First-principles data

A surface Zn atom (bonded to O and 2 F, and to F of the adsorbate; 1.2 Å below the adsorbate-free surface's top heavy atom) beside intact adsorbed MoF6 on fluorinated ZnO(101̄0) (wurtzite) with F at 11.9 per nm² (surface coverage 0.75 nm⁻²) was studied in HSE06 ΔSCF on r2SCAN+rVV10 geometries (remark: its lab check passed, but had no case like this; the surface is metastable, as it has a lower form; partly dissociated, with a bond stretched by over 18%; its calibration, in a metal, may not carry over; at best metastable, as a reacted form is lower; a bond of the surface opens), where its core-level Zn 2p3/2 binding energy (from the vacuum level of the adsorbate-free surface, calibrated to one measured line) equals 1028.58 eV.

the reaction Cu(dmap)2* + H* → Cu(dmap)* + Hdmap* on Al/Cu-terminated θ-CuAl2(101) (Hdmap: 1-dimethylamino-2-propanol, dmap: 1-dimethylamino-2-propoxide) was studied in harmonic transition-state theory on optB88-vdW//rev-vdW-DF2 (remark: the same calculation in rev-vdW-DF2 missed its lab check on barriers; a bond is so stretched that an adsorbate may be little more than its pieces; the barrier may be far too high, as the path may not begin at the reactant's lowest pose; only an estimate, as no saddle converged), where its log10 of the forward rate constant in s⁻¹ (200 °C, per site at unit coverages) equals 4.7, its log10 of the forward rate constant in s⁻¹ (300 °C, per site at unit coverages) equals 6.2 and its log10 of the forward rate constant in s⁻¹ (400 °C, per site at unit coverages) equals 7.2.

A surface Hf atom (bonded to 6 O, and to Cl of the adsorbate; 1.3 Å below the adsorbate-free surface's top heavy atom; one of 4 alike) beside reacted PCl3 (split into Cl2P (on Hf and O) and Cl (on Hf)) on bare (1̄11) surface of monoclinic HfO₂ (surface coverage 0.76 nm⁻²) was studied in HSE06 ΔSCF on r2SCAN+rVV10 geometries (remark: its lab check passed, but had no case like this; its calibration, in a metal, may not carry over; other products may be lower; less sure for a transition metal in a compound), where its core-level Hf 4f7/2 binding energy (from the vacuum level of the adsorbate-free surface, calibrated to one measured line) equals 21.68 eV.

Vacancy-mediated migration of cobalt in IrSi (iridium monosilicide) (#62) (Si-site species + V_Si pair, cell setting b < a < c, chemical-potential range cut off by elemental precipitation or spontaneous vacancies, stability against other compounds not imposed) was studied in RPBE on r2SCAN geometries (remark: the same calculation in r2SCAN missed its lab check; an upper bound; diffusion in real samples may be far faster), where its activation energy of diffusion with equilibrium vacancies (Ir-rich) equals 2.27 eV and its activation energy of diffusion with equilibrium vacancies (Si-rich) equals 3.59 eV.

Within r2SCAN+rVV10//rev-vdW-DF2, the reaction Si2H6* → 2 SiH3* on Ni-terminated δ-Ni2Si(100) (axes b < a < c) precovered with 2.9 CH2CHCH2 per nm² (slab cell with a surface area of 1.05 nm²) (remark: not checked against measurements; the layer rearranges into a higher form than its reference, and a lower one may exist; it may split as it lands) is found to have a reaction energy (each species adsorbed separately) of -0.51 eV.

interstitial H near the interface of SiO2 on relaxed Si0.25Ge0.75(001) (0.4 Å into the Si0.25Ge0.75 from interface 1, bonded to 2 Si at charge +1, bonded to 1 Si at charge -1, Fermi level at the VBM of Si0.25Ge0.75, against H2 molecules) was studied in DFT-HSE06 (remark: one site in one model; its rebonding leaves an atom further out short of a bond; not checked against measurements), where its formation energy (charge -1) equals 1.70 eV.

An In atom (bonded to 6 O at 2.08 to 2.47 Å) in amorphous In-Ga-Zn oxide (In:Ga:Zn = 3:2:1) (defect-free, quenched sample 7) was studied in r2SCAN with semicore states (remark: such values missed their lab check, which had only other elements; a learned potential made the glass), where its quadrupole coupling C_Q of ¹¹⁵In equals 250 MHz.

An In atom (with a share of the trapped electrons; neighbours O at 2.16, 2.19 and 2.40 Å; H at 2.00 Å; nearest metal In at 2.84 Å; 1.63 Å from the defect) at an O vacancy holding one H (charge -1; as H on metal; the missing O was bonded to 3 In and 1 Zn; nearest metals In at 1.6 Å, In at 2.0 Å, Zn at 2.3 Å, In at 2.7 Å and In at 3.6 Å) in non-crystalline In-Zn oxide of metal composition In:Zn = 1:3 was studied in LAK ΔSCF on r2SCAN geometries (remark: not checked against measurements; a learned potential made the glass; it may ionize in a larger cell; metals trap two of the electrons, and in HSE06 such forms are almost never as stable as charge +1; without the cell's charged background, about 0.2 eV higher per unit of positive charge), where its core-level In 3d binding-energy shift (relative to its element's mean in the defect-free film) equals -0.55 eV.